Computed values

Calculations on ordered K₂Se₀.₇₅S₀.₂₅ (#221) with PBEsol+D3 (remark: doubtful: it includes the strain energy of another functional's geometry) yield a ΔH_mix relative to K₂Se (Fm3̄m) and K₂S (Fm3̄m) of 2.258 meV atom⁻¹.
With PBE, we obtain for a C-on-N substitution (next to 3 Si) in Zr₃Si₃N₈ (#146) (1-in-16 replacement) (remark: doubtful: it includes the strain energy of another functional's geometry) a substitution energy of 2.5 eV.